Within rev-vdW-DF2, the reaction RhCp(CO)2* → RhCp(CO)* + CO* on Rh(211) precovered with 7.9 O per nm² (periodic surface cell of 1.78 square nanometres) (remark: this method missed its lab check on clean surfaces' barriers; the layer rearranges into a higher form than its reference, and a lower one may exist; an adsorbate's ring lies on the surface, and has nearly left its metal; the barrier may be too high, as the path starts above the reactants' lowest state) is found to have a forward activation barrier from the adsorbed reactant of 0.52 eV. the third intermediate in the aqueous cleavage of the Si-N bond of SiF3-N(CH3)2 (a cluster model of SiCN) by water (3 further explicit waters, in pure water, associative path; at this point: adduct) was studied in ωB97M-V/SMD//B3LYP-D4, where its Wiberg bond order between the central Si and the leaving N equals 0.42, its IAO charge on the central Si atom equals 2.00 e, its IAO partial charge of the leaving nitrogen atom equals -0.48 e and its Si–O Wiberg index for the newly created bond equals 0.75. Within harmonic transition-state theory on RPBE//rev-vdW-DF2, the reaction Ni(PF3)4* → Ni(PF3)3* + PF3* on Ni/Si-terminated NiSi(111) precovered with 5.2 Cl per nm² (1.54 nm² cell) (remark: the barrier may be too high, as the path starts above the reactants' lowest state; the layer rearranges into a higher form than its reference, and a lower one may exist; the search may have missed a lower arrangement of the layer; may be too fast, as any rise to the separated fragments isn't counted; the reactant is unbound in this method, so this means little) is found to have a base-10 logarithm of the forward reaction rate constant in s⁻¹ at 200 °C of -2.8, a base-10 logarithm of the forward reaction rate constant in s⁻¹ at 300 °C of 0.2 and a base-10 logarithm of the forward reaction rate constant in s⁻¹ at 400 °C of 2.3. The band of the antisymmetric C-H stretch of CH2 bonded to C and N (one mode per cell) at the reacting site after the step O-H* + SiMe3(NEt2) → O-SiMe2(NEt2)* + CH4 on alpha-cristobalite SiO$_{2}$ (101) surface carrying 4.9 × 10¹⁴ single silanols/cm² (slab model with a cell area of 1.6 nm²) was studied in rev-vdW-DF2 (remark: not checked against measurements; the product may have lower forms), where its IR band intensity per simulation cell (electric field along the surface normal) equals 0.0 km/mol.